Simulation summary

| Crystal | Case | Functional | TS C···H distance (bond cleavage) [Å] | Magnitude of the imaginary vibrational wavenumber at the saddle point, slab kept rigid [1/cm] | net QTAIM charge on the adsorbate in the transition state [e] | ZPE correction to E$_a$,fwd [eV] |
|---|---|---|---|---|---|---|
| the reaction HCHO* → HCO* + H* on Ru(0001) precovered with 1.9 (MeCp) per nm² | 1.59 nm² cell | rev-vdW-DF2 | 1.56 | 689 | -0.70 | -0.06 |
| the reaction CH3CHCHC* → CH3CCHC* + H* on Co/Si-terminated CoSi2(110) | - | rev-vdW-DF2 | 1.80 | 623 | -2.07 | -0.15 |